Simulation summary

crystal & space group & case & method & remark & result \\
\hline
ordered Mo0.125W0.875 & P4/mmm & - & HSE06 hybrid DFT & doubtful: it includes the strain energy of another functional's geometry & formation energy per atom 0.0 eV per atom \\
epsilon-O & - & pressurized to 6 GPa & HSE06+D3(BJ) & - & computed energy band gap 1.5 eV \\
Ti3PbO & Pm-3m & - & DFT-LDA & doubtful & formation energy per atom -1.3 eV per atom \\
PuTl3 & Pm-3m & +4.5% (111) biaxial strain & r²SCAN+SOC & - & electronic density of states near the Fermi level (within about 0.4 eV) 1.220 states/eV per atom; maximum local spin moment 5.396 Bohr magnetons; maximum absolute site-resolved orbital moment m_orb 2.183 Bohr magnetons \\
Zr5Pt3 & P-4m2 & - & GGA-PBEsol & - & electronic density of states near the Fermi level (within about 0.2 eV) 0.704 states/eV per atom \\
CrInAl2 & I4/mmm & - & vdW-DF-cx & - & total magnetic moment per atom 0.0 μB/atom \\
NbMoC2 & P-6m2 & - & RPA@r²SCAN & - & formation energy per atom -0.2 eV per atom \\
TaWCSi & R3m & - & DFT-LDA & - & computed energy band gap 0.0 eV \\
InAl2As2Sb & Cm & - & PET-OMAD-S (machine-learned potential) & - & bulk modulus K 56 GPa \\
TaVSi2As2 & P4mm & - & HSE06 hybrid DFT & - & formation energy per atom -0.6 eV per atom \\
Nb2SbO7F & Cmmm & - & SevenNet-l3i5 (machine-learned potential) & without LO-TO splitting & ω_max(Γ) 804 cm-1 \\
Na2BaIrO4 & I-4m2 & - & HSE06 hybrid DFT & - & theoretical density 5.839 g/cm3; mean nearest-neighbour (NN) spacing 2.168 Å; a-axis lattice constant 5.980 Å; lattice constant c 6.990 Å; first-shell ⟨d⟩ at the Na site 2.609 Å \\